First-principles data

DFT (PBEsol) gives S substituting for Si at the coincidence interface of C54 TiSi2(001) with Ta-terminated WC-type TaN(0001) (one solute atom per 1.38 nm², matched at 7:19 surface cells, rotated by 4.2°, TaN strained by -1.2% and -1.8%, with a the shortest axis and c the longest) (remark: the same calculation in r2SCAN missed its lab check; an idealized interface, with no sites tried inside the TaN; the conductor would break within itself first) a Rice-Wang change in work of separation per solute atom, solute on the TaN fracture surface (negative if embrittling) of -1.41 eV.